compound & space group & system & functional & remark & result \\
\hline
TaScB$_{4}$ & Pmmm, orthorhombic & neutral C interstitial, 24-atom cell & LDA & - & electronic density of states near the Fermi level (within about 0.4 eV) 0.176 states/eV per atom \\
NiCoMn$_{2}$ & P4/mmm, tetragonal & (110) surface, 8.1 Å film & PBEsol & - & surface energy per unit area 2.5 J/m^2 \\
In$_{2}$O$_{3}$ (indium oxide) & C2/c, monoclinic & (001) surface, 5.3 Å film & r2SCAN & doubtful: it includes the strain energy of another functional's geometry & surface energy per unit area 0.8 J/m^2 \\
BiSbSeTe$_{2}$ & R3m, rhombohedral & - & PBE+D3 & doubtful: the gap is so narrow that the bands may be crossed or inverted & calculated smallest direct gap 0.117 eV \\
NbS$_{2}$Cl$_{2}$ & C2/m, monoclinic & ultrathin sheet, 1 layer & PBE0@PBE & - & E$_{vac}$ − E$_{CBM}$ 3.1 eV \\
Ta$_{3}$CN$_{2}$ & Amm2, orthorhombic & - & LDA & doubtful: it includes the strain energy of another functional's geometry & formation energy per atom -1.3 eV/atom \\
CoAsP & P2$_{1}$, monoclinic & (100) surface, 5.2 Å film & PBE & - & surface energy per unit area 0.9 J/m^2 \\
wurtzite aluminum phosphide & - & (10-10) surface, 10.1 Å film & PBE & - & ionisation energy 5.7 eV \\